Simulation summary

mBEEF predicts that ordered Mg0.25Cd0.25Hg0.5Te0.875Se0.125 (I4mm) has a computed band gap of 0.00 eV.